When Y$_5$Si$_3$ (P6$_3$/mcm) is calculated with DFT (r2SCAN), the elongation of the equilibrium morphology is 1, the flatness of the Wulff construction is 1.25, the area fraction of the dominant facet family in the Wulff shape is 26 %, the ⟨γ⟩_Wulff is 1.312 J m⁻², the 5 nm particle formation energy is -0.534 eV atom⁻¹ and the Wadell sphericity of the Wulff polyhedron is 0.97.

When Sc$_2$RuGeSi (C2/m) is calculated with r2SCAN+rVV10, the elongation of the equilibrium morphology is 1.25, the flatness of the Wulff construction is 1.076, the area fraction of the dominant facet family in the Wulff shape is 23 %, the ⟨γ⟩_Wulff is 1.76 J m⁻², the 5 nm particle formation energy is -0.703 eV atom⁻¹ and the Wadell sphericity of the Wulff polyhedron is 0.92.

We ran DFT (r2SCAN) on Y$_4$HfN$_5$ (Immm) and found that its elongation of the equilibrium morphology is 1.01, its flatness of the Wulff construction is 1.025, its ⟨γ⟩_Wulff is 1.20 J m⁻², its 5 nm particle formation energy is -1.804 eV atom⁻¹ and its Wadell sphericity of the Wulff polyhedron is 0.81.

When Cd$_2$Pb$_2$Sb$_3$ (C2/m) is calculated with r2SCAN+rVV10, the elongation of the equilibrium morphology is 1.13, the flatness of the Wulff construction is 1.05, the area fraction of the dominant facet family in the Wulff shape is 37 %, the ⟨γ⟩_Wulff is 0.478 J m⁻², the 5 nm particle formation energy is 0.064 eV atom⁻¹ and the Wadell sphericity of the Wulff polyhedron is 0.92.